DFT results

According to PBEsol on rescaled r2SCAN geometries, N trapped at a vacancy of Al in OsAl (Pm-3m) (remark: not checked against measurements; the lone vacancy reconstructs, with one Os atom moved from its own site to a site of Al) has a log10 of the vacancies per host atom needed to trap half of the N (100 °C) of -10.2, a log10 of the vacancies per host atom needed to trap half of the N (400 °C) of -5.8 and a log10 of the vacancies per host atom needed to trap half of the N (800 °C) of -3.7. At the RPBE on rescaled r2SCAN geometries level, one nitrogen atom captured by a single vacancy in Mo (molybdenum) (Im$\bar{3}$m) (remark: not checked against measurements) shows a log10 of the vacancies per host atom needed to trap half of the N (100 °C) of -25.1, a log10 of the vacancies per host atom needed to trap half of the N (400 °C) of -14.0 and a log10 of the vacancies per host atom needed to trap half of the N (800 °C) of -8.9. According to RPBE on rescaled r2SCAN geometries, the bound N–vacancy pair, with the vacancy on the Al site, in RuAl (ruthenium monoaluminide) (Pm$\bar{3}$m) (remark: not checked against measurements; the lone vacancy reconstructs, with one Ru atom moved from its own site to a site of Al) has a log10 of the vacancies per host atom needed to trap half of the N (100 °C) of -8.5, a log10 of the vacancies per host atom needed to trap half of the N (400 °C) of -4.8 and a log10 of the vacancies per host atom needed to trap half of the N (800 °C) of -3.1. According to r2SCAN+rVV10 on rescaled r2SCAN geometries, one nitrogen atom captured by a single vacancy in Nb (columbium) (Im$\bar{3}$m) (remark: not checked against measurements) has a log10 of the vacancies per host atom needed to trap half of the N (100 °C) of -5.1, a log10 of the vacancies per host atom needed to trap half of the N (400 °C) of -3.2 and a log10 of the vacancies per host atom needed to trap half of the N (800 °C) of -2.4.